Calculated properties

HSE06 on r2SCAN+rVV10 geometries run on ZnO:Li,Sc (4.17 and 4.17 cat%, respectively), layered hexagonal structure with the layers fixed flat, stress-free, one quasi-random Zn44Li2Sc2O48 cell (remark: not checked against measurements) finished: highest filled level relative to the wurtzite phase's (aligned at the anions) = 0.00 eV, lowest empty level relative to the wurtzite phase's (aligned at the anions) = 0.05 eV
HSE06 on r2SCAN+rVV10 geometries run on AlN:In,Y (12.5 and 12.5 cat%, respectively), layered hexagonal structure with the layers fixed flat, stress-free, one quasi-random Al36In6Y6N48 cell (remark: not checked against measurements) finished: highest filled level relative to the wurtzite phase's (aligned at the anions) = 0.98 eV, lowest empty level relative to the wurtzite phase's (aligned at the anions) = 0.20 eV
HSE06 on r2SCAN+rVV10 geometries run on layered hexagonal (held flat) GaN with Li on 12.5% of the cation sites and Si on 25% of the cation sites, stress-free, one quasi-random Ga30Si12Li6N48 cell (remark: not checked against measurements) finished: highest filled level relative to the wurtzite phase's (aligned at the anions) = -0.38 eV, lowest empty level relative to the wurtzite phase's (aligned at the anions) = -0.24 eV
HSE06 on r2SCAN+rVV10 geometries run on zinc blende GaN co-doped with 8.33% Be and 8.33% Zr on the cation sites, stress-free, one quasi-random Ga40Be4Zr4N48 cell (remark: not checked against measurements) finished: highest filled level relative to the wurtzite phase's (aligned at the anions) = -0.12 eV, lowest empty level relative to the wurtzite phase's (aligned at the anions) = -0.15 eV
HSE06 on r2SCAN+rVV10 geometries run on AlN:Sr,Sn (12.5 and 12.5 cat%, respectively), layered hexagonal structure with the layers fixed flat, stress-free, one quasi-random Al36Sr6Sn6N48 cell (remark: not checked against measurements) finished: highest filled level relative to the wurtzite phase's (aligned at the anions) = -0.36 eV, lowest empty level relative to the wurtzite phase's (aligned at the anions) = 0.31 eV
HSE06 on r2SCAN+rVV10 geometries run on NaCl-type ZnO with Al on 12.5% of cation sites, compensated by 6.25% cation-site vacancies, stress-free, one quasi-random Zn39Al6O48 cell (remark: not checked against measurements) finished: highest filled level relative to the wurtzite phase's (aligned at the anions) = -0.21 eV, lowest empty level relative to the wurtzite phase's (aligned at the anions) = 0.36 eV
HSE06 on r2SCAN+rVV10 geometries run on zinc blende ZnO co-doped with 16.7% Li and 16.7% In on the cation sites, stress-free, one quasi-random Zn32Li8In8O48 cell (remark: not checked against measurements) finished: highest filled level relative to the wurtzite phase's (aligned at the anions) = -0.26 eV, lowest empty level relative to the wurtzite phase's (aligned at the anions) = 0.00 eV
HSE06 on r2SCAN+rVV10 geometries run on zinc blende GaN doped with 4.17% Dy on the cation sites, stress-free, one quasi-random Ga46Dy2N48 cell (remark: not checked against measurements; 4f levels left out) finished: highest filled level relative to the wurtzite phase's (aligned at the anions) = 0.01 eV, lowest empty level relative to the wurtzite phase's (aligned at the anions) = -0.18 eV
HSE06 on r2SCAN+rVV10 geometries run on AlN in the NaCl (B1) structure containing 4.17% indium and 4.17% lutetium on the metal sites, stress-free, one quasi-random Al44In2Lu2N48 cell (remark: not checked against measurements) finished: highest filled level relative to the wurtzite phase's (aligned at the anions) = 0.86 eV, lowest empty level relative to the wurtzite phase's (aligned at the anions) = 1.06 eV